DFT results

Hf4Zn2O (C2/m); derived from Eliashberg theory (on r2SCAN's linear response, with PBEsol's spin-orbit correction); pair-breaking current density in the absence of defects 28.5 MA/cm²
TaN (P-62m); derived from Eliashberg theory (on r2SCAN's linear response, with PBEsol's spin-orbit correction); pair-breaking current density in the absence of defects 0.00 MA/cm²
Hf2Sb3Te (Cm); derived from Eliashberg theory (on r2SCAN's linear response, with PBEsol's spin-orbit correction); pair-breaking current density in the absence of defects 3 MA/cm²
La4Ga2Sn5 (P2/m); derived from Eliashberg theory (on r2SCAN's linear response, with PBEsol's spin-orbit correction); pair-breaking current density in the absence of defects 0.00 MA/cm²
La4GeSbTe2 (P2/m); derived from Eliashberg theory (on r2SCAN's linear response, with PBEsol's spin-orbit correction); pair-breaking current density in the absence of defects 0.00 MA/cm²
HgSn3SbP (P2_1/m); derived from Eliashberg theory (on r2SCAN's linear response, with PBEsol's spin-orbit correction); pair-breaking current density in the absence of defects 11.3 MA/cm²
ScRu4Sn3 (Im-3m), spin-orbit: if heavy; derived from Eliashberg theory (on r2SCAN's linear response, with PBEsol's spin-orbit correction); pair-breaking current density in the absence of defects 0.00 MA/cm²
MoPt4 (I4/m); derived from Eliashberg theory (on r2SCAN's linear response, with PBEsol's spin-orbit correction); pair-breaking current density in the absence of defects 0.00 MA/cm²